First-principles data

Formula & Symmetry & Theory & Remark & Result \\
\hline
O8Sn3Zn2 & P6_3mc, hexagonal & r²SCAN & signs depend on the cell's orientation & NLO coefficient d31 1.03 pm/V; NLO coefficient d33 -1.03 pm/V \\
BeSe2Zn & P-4m2, tetragonal & r²SCAN & signs depend on the cell's orientation & NLO coefficient d31 -9.47 pm/V \\
CdInPS & R3m, rhombohedral & r²SCAN & signs depend on the cell's orientation & NLO coefficient d33 41.7 pm/V; NLO coefficient d22 -30.9 pm/V; NLO coefficient d31 -18.5 pm/V \\
Ag2AlSbS4 & P1 & r²SCAN & signs depend on the cell's orientation & NLO coefficient d13 6.92 pm/V; NLO coefficient d23 -6.10 pm/V; NLO coefficient d33 -3.29 pm/V; NLO coefficient d31 -3.28 pm/V \\
PdRuSb2Ti2 & I-42d, tetragonal & r²SCAN & signs depend on the cell's orientation & NLO coefficient d14 -25.9 pm/V \\
Zr3TiO8 & I-42m & r²SCAN & signs depend on the cell's orientation & NLO coefficient d14 -0.35 pm/V \\
Al2Cu2STe3 & C2, monoclinic & r²SCAN & signs depend on the cell's orientation & NLO coefficient d14 15.9 pm/V; NLO coefficient d23 12.9 pm/V; NLO coefficient d22 12.5 pm/V; NLO coefficient d16 -4.16 pm/V \\
Au2BaGeS2Se2 & C2, monoclinic & r²SCAN & signs depend on the cell's orientation & NLO coefficient d14 17.6 pm/V; NLO coefficient d23 17.2 pm/V; NLO coefficient d16 -16.4 pm/V; NLO coefficient d22 -14.5 pm/V \\
KCa2(HPO4)(H2PO4)3·2H2O & P1, triclinic & r²SCAN & signs depend on the cell's orientation & NLO coefficient d13 0.20 pm/V; NLO coefficient d33 0.19 pm/V; NLO coefficient d12 0.08 pm/V; NLO coefficient d23 -0.07 pm/V; NLO coefficient d31 -0.04 pm/V; NLO coefficient d14 -0.04 pm/V \\
SrGeSe2 & Pmc21 & r²SCAN & signs depend on the cell's orientation & NLO coefficient d31 -65.6 pm/V; NLO coefficient d33 -22.3 pm/V; NLO coefficient d32 -5.65 pm/V \\
zinc-blende beryllium selenide & - & r²SCAN & signs depend on the cell's orientation & NLO coefficient d14 3.49 pm/V \\
Ge3Si13 & P1 & r²SCAN & signs depend on the cell's orientation & NLO coefficient d14 -0.08 pm/V; NLO coefficient d11 0.05 pm/V; NLO coefficient d31 0.02 pm/V; NLO coefficient d32 0.01 pm/V \\